Simulation summary

r2SCAN run on Pd3SbO8 in R-3m, neutral O vacancy (next to 2 Pd and 1 Sb), 24-atom cell finished: average outward breathing displacement of the defect's nearest neighbours = -0.080 angstrom, largest atomic shift in the host crystal = 0.382 angstrom
r2SCAN run on ordered Ga₀.₇₅Al₀.₂₅P₀.₅Sb₀.₅ in Amm2, orthorhombic, V_Al⁰, 32-atom cell finished: average outward breathing displacement of the defect's nearest neighbours = -0.243 angstrom, largest atomic shift in the host crystal = 0.481 angstrom
r2SCAN run on MoPtNi₄ in F-43m, cubic, V_Ni⁰, 24-atom cell finished: average outward breathing displacement of the defect's nearest neighbours = -0.131 angstrom, largest atomic shift in the host crystal = 0.155 angstrom
r2SCAN run on Zn3Al2Sn3N8 in Pm, neutral N vacancy (site 3 of 8), 32-atom cell finished: average outward breathing displacement of the defect's nearest neighbours = 0.097 angstrom, largest atomic shift in the host crystal = 0.248 angstrom
r2SCAN run on ordered In₀.₈Al₀.₂P₀.₄Sb₀.₆ in P1, triclinic, V_P⁰ (next to 4 In), 30-atom cell finished: average outward breathing displacement of the defect's nearest neighbours = -0.319 angstrom, largest atomic shift in the host crystal = 0.734 angstrom
r2SCAN run on Rb2MnI6 in Fm-3m, neutral I-on-Mn antisite, 36-atom cell finished: average outward breathing displacement of the defect's nearest neighbours = 0.184 angstrom, largest atomic shift in the host crystal = 0.883 angstrom
r2SCAN run on LiPtIn₂ in Fm-3m, cubic, V_In⁰, 32-atom cell finished: average outward breathing displacement of the defect's nearest neighbours = -0.514 angstrom, largest atomic shift in the host crystal = 1.065 angstrom
PBEsol run on CrPtPdNi in F222, orthorhombic, Pd_Cr⁰, 32-atom cell finished: average outward breathing displacement of the defect's nearest neighbours = 0.036 angstrom, largest atomic shift in the host crystal = 0.046 angstrom
r2SCAN run on Ta₄W₃Mo₄ in C2/m, monoclinic, V_W⁰ (next to 3 Mo, 3 Ta and 2 W), 44-atom cell finished: average outward breathing displacement of the defect's nearest neighbours = -0.042 angstrom, largest atomic shift in the host crystal = 0.139 angstrom
r2SCAN run on Rh₂Pt₃ in I4/mmm, tetragonal, V_Pt⁰ (next to 4 Pt and 8 Rh), 45-atom cell finished: average outward breathing displacement of the defect's nearest neighbours = -0.076 angstrom, largest atomic shift in the host crystal = 0.097 angstrom
r2SCAN run on Ti₂Ru in P4/mmm, tetragonal, V_Ru⁰, 24-atom cell finished: average outward breathing displacement of the defect's nearest neighbours = -0.036 angstrom, largest atomic shift in the host crystal = 0.068 angstrom
r2SCAN run on BaPd₄SnP₂ in P4/mmm, tetragonal, V_Ba⁰, 32-atom cell finished: average outward breathing displacement of the defect's nearest neighbours = -0.001 angstrom, largest atomic shift in the host crystal = 0.026 angstrom
r2SCAN run on MgLa₂Al in P4/mmm, tetragonal, La_Al⁰, 32-atom cell finished: average outward breathing displacement of the defect's nearest neighbours = 0.150 angstrom, largest atomic shift in the host crystal = 0.346 angstrom
r2SCAN run on ordered Ga₀.₇₅Al₀.₂₅P₀.₇₅Sb₀.₂₅ in Pmm2, orthorhombic, V_Ga⁰ (site 1 of 3), 32-atom cell finished: average outward breathing displacement of the defect's nearest neighbours = -0.255 angstrom, largest atomic shift in the host crystal = 0.425 angstrom
r2SCAN run on Ti₇Nb₃Ga₃Sb₃ in P-62m, hexagonal, V_Ti⁰ (15-fold site), 32-atom cell finished: average outward breathing displacement of the defect's nearest neighbours = 0.017 angstrom, largest atomic shift in the host crystal = 0.328 angstrom
r2SCAN run on Ga₄NP₂Sb in P3m1, trigonal, Sb_N⁰, 32-atom cell (remark: doubtful: the result may have an error that comes from the set-up or the analysis) finished: average outward breathing displacement of the defect's nearest neighbours = 0.483 angstrom